Calculated properties

* Ta3Pt4 (No. 139), (1 1 0) surface plane, slab thickness = 7.1 Å: PET-OMAD-S (machine-learned potential) specific surface energy 2.06 J m⁻²
* ScNi6P4 (No. 187), neutral Sc_Ni center (4-fold site), cell size N_atoms = 33: GGA-PBEsol electronic density of states near the Fermi level (within about 0.4 eV) 0.511 states/eV per atom
* HfPtNiIn (No. 216): GGA-PBEsol compression modulus 176 GPa
* WReSSe3 (No. 31), 2D slab, layer number N = 1: rVV10 (remark: doubtful: the cells may differ in a second way, such as a distortion that only some of them made, so their differences needn't come from the stated change) workfunction 4.52 eV
* Zr2PdGe2 (P4/mbm): HSE12s electronic density of states near the Fermi level (within about 0.4 eV) 0.347 states/eV per atom
* δ-MoN (P63mc): LDA electronic density of states near the Fermi level (within about 0.4 eV) 0.393 states/eV per atom
* Y4ScAs5 (I4/m), Ca substituting for Sc, 1 in 4: GGA-PBEsol electronic density of states near the Fermi level (within about 0.4 eV) 0.169 states/eV per atom
* BaTaSe3 (No. 194), K_Ba center, site fraction 1/6: BEEF-vdW (remark: doubtful: it includes the strain energy of another functional's geometry) substitution energy E_sub 1.41 eV